* hexagonal BaPdO$_3$ (P6$_3$/mmc): DFT-PBEsol (remark: doubtful: the cell is unstable against strain in DFT) elastic constant C11 146.1 GPa, elastic constant C12 57.22 GPa, elastic constant C13 37.76 GPa, elastic constant C33 209.6 GPa, elastic constant C44 -16.83 GPa
* tetragonal Zn$_2$Pt$_5$Cu (I4/mmm), on the lattice of Mg2Pt5Cu: DFT-PBEsol resistivity from phonons at 300 K (in the basal plane) 11.98 μΩ cm, resistivity from phonons at 300 K (along c) 12.57 μΩ cm, electron-phonon coupling constant λ 0.328, electrons' mean free path at 300 K 8.848 nm
* orthorhombic Ni$_3$Pd$_3$In$_2$Sn$_4$ (Imm2): PET-OMat-S (machine-learned potential) energy of formation -0.35 eV per atom
* orthorhombic Mg$_3$SSe$_2$ (Immm): PET-OMAD-S (machine-learned potential) bulk modulus 65 GPa
* monoclinic ordered Al$_{0.25}$Ga$_{0.75}$O (C2): DFT-PBEsol shear modulus (Hill average) 52.29 GPa, Young's modulus (Hill average) 133.6 GPa, highest zone-centre vibration of the computed cell 668.8 cm⁻¹, energy of mixing from GaO and AlO in the Immm structure -25.19 meV/atom, Poisson's ratio (Hill average) 0.277, longitudinal speed of sound in a polycrystal 6.006 km/s
* rhombohedral ordered SnHgSe$_{0.5}$Te$_{1.5}$ (R3m): rVV10 energy of formation -0.18 eV per atom
* orthorhombic Li$_3$ClI$_2$ (Imm2), -1.5% biaxial strain in the (001) plane: DFT-r2SCAN energy relative to the unstrained cell 0.704 meV/atom, mean in-plane stress, positive in tension -0.273 GPa
* rhombohedral Li$_4$CaBi$_2$ (R-3m), on the lattice of Li4CaSb2: r²SCANh calculated smallest direct gap 2.124 eV